DFT results

Within TASK, oxygen vacancy near the a-HfO$_2$/a-Al$_2$O$_3$ interface (d = 4.1 Å from interface 1 into a-HfO$_2$, local coordination 3 × Hf) (remark: one site in one model; the same calculation in HSE06 missed its lab check) is found to have an effective correlation energy U (charge 0) of 1.30 eV and an effective correlation energy U (charge -1) of 0.16 eV.
The ligand transfer O* + SiF4 → O-SiF3* + F*, which hands F to a top Zr atom (originally bonded to 6 O) on bare monoclinic ZrO2(-111) (1.33 nm² cell) was studied in HSE06-D3(BJ)//r2SCAN+rVV10 (remark: not checked against measurements; the ligand ends on another atom), where its reaction energy (from the separated reactants to the product, at the best site found) equals -2.11 eV.